First-principles data

crystal	space group	case	functional	remark	result
Ga2LiSc	#166	at the lattice parameters of ScCuGa2	MS2	-	electronic DOS in a window of about ±0.2 eV centered on the Fermi energy 0.378 states/eV per atom; mean Fermi velocity ⟨v_F⟩ 5.717 10⁵ m/s
Ga2MgS4	#111	-	DFT (r2SCAN)	doubtful	harmonic average of the effective mass of holes over crystal directions 1.090 m₀